At the r2SCAN+D3(BJ) level, Re1 S7 Te1 W3 [#156] shows a formation energy of -0.71 eV/atom.
According to r2SCAN, Mo1 Ta7 [#166] ([1-100] axis strained uniaxially by +2.4%) has a mean transverse strain of -0.848 %.
At the PET-OMat-S (machine-learned potential) level, As1 Cd1 Gd1 O1 [#129] (-1.6% (001) biaxial strain) shows a volume of 19.5 Å³/atom.
According to r2SCAN, In4B3As7 [R3m] has a density of 5.480 g/cm³, a mean distance to the nearest neighbour of 2.290 Å, a lattice constant a of 3.923 Å, a lattice constant c of 69.32 Å and a mean distance from the In site to its 4 nearest neighbours of 2.560 Å.
At the r2SCAN level, D022 TaPd3 shows a density of states within about 0.2 eV of the Fermi level of 0.341 states/eV per atom and a mean Fermi velocity of 5.552 10⁵ m/s.
According to HSE06, Cr1 Ir2 Te4 [#12] has a magnetic moment of 0.59 μB/atom.
At the PET-OMat-S (machine-learned potential) level, Cu7 Ni2 [#71] shows a volume of 11.5 Å³/atom.
According to r2SCAN+D3(BJ), C14H6Br2O2 [#2] (at 2 GPa) (remark: doubtful) has a hole mass (harmonic mean over directions) of 5.417 m_e.
At the PBEsol level, Al1 In1 Lu1 Zr1 [#99] shows a lowest optical phonon at the zone centre (negative if imaginary) of 85.47 cm⁻¹.
At the MACE-MPA-0 (machine-learned potential) level, Ag2 Hg1 S1 Se3 Si1 [#8] shows a lowest optical phonon at the zone centre (negative if imaginary) of 24.98 cm⁻¹.
At the r2SCAN level, Ba3Mg2Cu2Sb4 [P-3m1] shows a volume of 30.6 Å³/atom.
According to r2SCAN, Cd1 Cu4 Hg1 Sn2 Te8 [#38] has a lattice constant a of 8.858 Å, a lattice constant b of 8.844 Å, a lattice constant c of 12.37 Å, a density of 6.257 g/cm³, a mean distance to the nearest neighbour of 2.643 Å and a shortest distance from Cu to its first shell of neighbours of 2.579 Å.
According to r2SCAN, Fe1 Pd12 Pt3 [#123] (at 10 GPa) has a magnetic moment of 0.49 μB/atom.
According to r2SCAN+D3(BJ), CH4N2Se [#26] has an electron effective mass of 2.10 m_e.
At the r2SCAN level, Ba1 Cd1 P2 Sr1 [#36] (cell parameters taken from BaSrZnP2) shows a theoretical smallest direct gap of 1.302 eV.
At the HSE06 level, Co1 Ru2 Si1 [#216] (cell parameters taken from Fe2CoSi) shows a magnetic moment of 1.07 μB/atom.
According to WC, Ga1 N6 Sc3 Y2 [#6] (remark: doubtful: it includes the strain energy of another functional's geometry) has a formation energy of -1.60 eV/atom.
At the r2SCAN+rVV10 level, SiSb4Te7 [P-3m1] shows a formation energy of -0.07 eV/atom.
According to optB86b-vdW, Ag1 Bi2 La1 Li2 [#164] (remark: without LO-TO splitting) has a highest zone-center phonon of 330 cm-1.
At the PBEsol level, Ga2Al4As5P [P3m1] shows an onset of strong absorption (10 per μm) of 2.466 eV, a reflectance at 589 nm of 35.14 %, a refractive index at 589 nm of 3.901, an extinction coefficient at 589 nm of 0.198, a refractive index at 193 nm of 1.101 and an extinction coefficient at 193 nm of 2.620.
At the GFN1-xTB (tight binding) level, Ag2 Cl1 I1 [#156] (remark: without LO-TO splitting) shows a highest zone-center phonon of 191 cm-1.
At the PBEsol level, Co1 Pt2 Si3 Ti3 [#156] shows a formation energy of -0.49 eV/atom.
At the HSE06 level, Al1 C2 Mo3 [#194] (remark: without LO-TO splitting) shows a highest zone-center phonon of 667 cm-1.
According to TASK, Co1 Hf1 Mo1 Ti1 [#99] (remark: doubtful) has a largest spin moment on one atom of 1.184 μB.
According to ωB97X, S2 Se4 Sn2 Zr1 [#8] (at 4 GPa) has a theoretical band gap of 4.98 eV.
At the PET-OMAD-S (machine-learned potential) level, Au4 Ge1 Sb3 [#221] shows a volume of 21.9 Å³/atom.
According to PBEsol, Mo1 Nb1 [#221] has a lattice constant a of 3.192 Å, a density of 9.643 g/cm³, a mean distance to the nearest neighbour of 2.764 Å, a shortest distance from Nb to its first shell of neighbours of 2.764 Å and a longest distance from Nb to its first shell of neighbours of 2.764 Å.
According to rev-vdW-DF2, F6 N1 S2 Sb1 [#12] (at 4 GPa) has a volume of 14.4 Å³/atom.
At the GAM level, ZrMoSn2S8 [C2/m] shows a density of states within about 0.4 eV of the Fermi level of 0.465 states/eV per atom.
According to LDA (VWN), NpFe2Si2 [I4/mmm] (+1.5% biaxial strain in the (001) plane) has a magnetic moment of 0.55 μB/atom.
At the r2SCAN+SOC level, In4 Ir1 Pt3 Sr2 [#115] shows a formation energy of -0.66 eV/atom.
At the WC level, Al2 Fe2 Ir2 Mn1 Ti1 [#115] shows a formation energy of -0.54 eV/atom.